Ar at the (10-12)[1-210] symmetric tilt grain boundary in hcp Ru (substituting on the most compressed Ru site, one solute atom per 0.69 nm²) was studied in r2SCAN (remark: this method missed its lab check), where its segregation energy from a substitutional site in bulk Ru (negative if bound) equals -0.64 eV. Sn impurity at the Ru(0001)/Ti(0001) CSL interface (area per solute 1.01 nm², surface cell ratio 16:13, relative rotation 13.9°, residual Ti strain 2.2% / 2.2%) was studied in RPBE (remark: not checked against measurements; an idealized interface, with no sites tried inside the Ti), where its segregation energy from a substitutional site in bulk Ru (negative if bound) (most stable site) equals -0.55 eV.